{"compound": "BaCa4Te3Se2", "space_group": "Cm", "method": "PET-OMAD-S (machine-learned potential)", "polycrystalline transverse sound velocity [km s⁻¹]": 2.349, "ΘD (elastic) [K]": 247.5}
{"compound": "Li2AgAsS4", "space_group": "I-42m, no. 121", "method": "r²SCAN", "average volume per atom [Å³ per atom]": 20.8}
{"compound": "(10-11)-oriented Sc2Te3 surface", "space_group": "R-3c, no. 167", "system": "8.9 Å thick", "method": "GGA-PBEsol", "surface energy per unit area [J m⁻²]": 0.75}
{"compound": "Hf6InSb", "space_group": "Pm-3, no. 200", "system": "Bi(Sb) defect, sublattice concentration 1/4", "method": "HSE", "D(E) averaged from about 0.4 eV below to about 0.4 eV above EF [states/eV per atom]": 0.831}
{"compound": "Mg2RhAu", "space_group": "P4/mmm", "system": "(110) surface, 11.4 Å film", "method": "HSE", "remark": "doubtful: it includes the strain energy of another functional's geometry", "surface energy per unit area [J m⁻²]": 1.25}
{"compound": "CaCoNiGe2", "space_group": "I-4m2", "method": "GGA-PBEsol", "remark": "without LO-TO splitting", "highest phonon wavenumber at q = 0 (without LO–TO splitting) [cm^-1]": 280}
{"compound": "Cu2CrS4", "space_group": "I-42m, no. 121", "system": "2D form, 1-layer slab", "method": "HSE", "calculated direct band gap [eV]": 1.650}
{"compound": "Na3Mn2SbO6", "space_group": "C2/m, no. 12", "system": "Zn(Mn) defect, sublattice concentration 1/6", "method": "r²SCAN", "total spin moment ms of the cell [Bohr magnetons]": 5, "maximum spin magnetic moment on a single atom [Bohr magnetons]": 4.385}
{"compound": "TiCoP", "space_group": "Pnma", "system": "(010) surface, 5.3 Å film", "method": "MS1", "D(E) averaged from about 0.2 eV below to about 0.2 eV above EF [states/eV per atom]": 0.807}
{"compound": "Cd2HgZnSe4", "space_group": "Amm2, no. 38", "system": "Va(Cd)[0] defect, simulation box of 32 atoms", "method": "r²SCAN", "mean outward NN displacement Δr around the defect [Å]": -0.198, "maximum change in position of a host atom [Å]": 0.369}
{"compound": "(100)-oriented Cu2HfS3 surface", "space_group": "P21/m, no. 11", "system": "6.0 Å thick", "method": "rev-vdW-DF2", "ionization potential [eV]": 5.09}
{"compound": "(100)-oriented RuWO5 surface", "space_group": "Pmma, no. 51", "system": "5.8 Å thick", "method": "r²SCAN", "work function [eV]": 4.74}
{"compound": "Pd9Ag2Sn", "space_group": "P4/mmm, no. 123", "system": "In(Sn) defect, sublattice concentration 1/4", "method": "BEEF-vdW", "ΔE_sub [eV]": 0.17}
{"compound": "InSiS3", "system": "2D form", "method": "HSEsol", "conduction band minimum below the vacuum level [eV]": 4.12}
{"compound": "(110)-oriented MgYAuAg surface", "space_group": "F-43m, no. 216", "system": "4.9 Å thick", "method": "r²SCAN", "D(E) averaged from about 0.2 eV below to about 0.2 eV above EF [states/eV per atom]": 0.872}
{"compound": "(001)-oriented Ti4W surface", "space_group": "P21/m, no. 11", "system": "6.9 Å thick", "method": "r²SCAN", "D(E) averaged from about 0.2 eV below to about 0.2 eV above EF [states/eV per atom]": 1.332}
{"compound": "Ba3SrNb2O9", "space_group": "P-3m1, no. 164", "system": "Cr(Nb) defect, sublattice concentration 1/4", "method": "r2SCAN+rVV10", "remark": "doubtful", "calculated widest DOS gap near the Fermi level EF [eV]": 0.577}
{"compound": "In5GaTeSe5", "space_group": "P3m1", "system": "neutral H interstitial, 36-atom cell, from the pure elements", "method": "r2SCAN+rVV10", "remark": "doubtful: it includes the strain energy of another functional's geometry", "energy of formation [eV]": 1.87}
{"compound": "NaAlP2Se6", "space_group": "C2, no. 5", "system": "2D form, 3 monolayers", "method": "r2SCAN+D3(BJ)", "calculated direct band gap [eV]": 2.606}
{"compound": "(11-20)-oriented Ta3W2Mo surface", "space_group": "P3m1, no. 156", "system": "9.1 Å thick", "method": "r2SCAN+SOC", "remark": "doubtful", "D(E) averaged from about 0.2 eV below to about 0.2 eV above EF [states/eV per atom]": 0.768}
{"compound": "ScBi2SbTe6", "space_group": "Pm", "method": "rVV10", "remark": "without LO-TO splitting", "highest phonon wavenumber at q = 0 (without LO–TO splitting) [cm^-1]": 198}
{"compound": "(010)-oriented IrSbP surface", "space_group": "P21/c, no. 14", "system": "9.3 Å thick", "method": "GGA-PBEsol", "surface energy per unit area [J m⁻²]": 1.52}
{"compound": "NaCl-type InP", "system": "Fe(In) defect, 6.25% Fe doping", "method": "r²SCAN", "cell parameter a [Å]": 5.465, "⟨dNN⟩ (dopant site, 6-fold coordination) [Å]": 2.317, "ΔV_atom/V_atom [%]": -1.520}
{"compound": "(010)-oriented NaTmS2O8 surface", "space_group": "P21/m, no. 11", "system": "6.9 Å thick", "method": "GGA-PBEsol", "ionization potential [eV]": 6.90}
{"compound": "Cu6InSi", "space_group": "Pmm2, no. 25", "system": "Va(Cu)[0] defect (site 3 of 4), simulation box of 32 atoms", "method": "HISS", "D(E) averaged from about 0.4 eV below to about 0.4 eV above EF [states/eV per atom]": 0.228}
{"compound": "SrIr5Zn7", "space_group": "C2", "system": "Mg substituting for Zn (next to 4 Ir and 6 Zn), 1 in 14", "method": "r²SCAN", "ΔE_sub [eV]": 0.15}
{"compound": "Sn2Ge3SeTe4", "space_group": "Imm2", "method": "HSE", "calculated direct band gap [eV]": 0.321}
{"compound": "ordered Hf0.5Ti0.5Ni2", "space_group": "F-43m, no. 216", "system": "Ti(Ni)[0] defect, simulation box of 24 atoms", "method": "LDA", "D(E) averaged from about 0.4 eV below to about 0.4 eV above EF [states/eV per atom]": 1.047}
{"compound": "Cr8Ru", "space_group": "I4/mmm", "method": "rev-vdW-DF2", "D(E) averaged from about 0.4 eV below to about 0.4 eV above EF [states/eV per atom]": 1.017}
{"compound": "PbZrO3", "space_group": "Imma, no. 74", "system": "Va(O)[0] defect (site 1 of 2), supercell size: 30 atoms, reference: pure elements", "method": "GGA-PBEsol", "remark": "doubtful: this method may have relaxed the cell to another structure than the given one", "energy of formation [eV]": 5.28}
{"compound": "SiSe", "space_group": "Cmc21, no. 36", "method": "r2SCAN+D4", "electron effective mass [m0]": 0.40}
{"compound": "In2GaP3", "space_group": "Pmm2, no. 25", "system": "Va(In)[0] defect (site 1 of 3), simulation box of 24 atoms", "method": "SCAN+rVV10", "remark": "doubtful: the moment doesn't fit the electron count, so bands are partly filled on this k-mesh", "calculated widest DOS gap near the Fermi level EF [eV]": 0.486, "calculated HOMO-LUMO energy gap ΔEHL [eV]": 0.000}